Computed values

At the PET-OMAD-S (machine-learned potential) level, Ca₃Zn₃Cd [Imm2, no. 44] shows an atomic volume of 24.3 A^3/atom.
According to r2SCAN+rVV10, PbGeS₃ [P-31m, no. 162] has an atomic volume of 24.2 A^3/atom.
According to PBEsol, Cs2KInH4 [Cm] has an atomic volume of 25.2 A^3/atom.
At the SG4 level, TiPdAl [P6₃/mmc, no. 194] shows an atomic volume of 15.0 A^3/atom.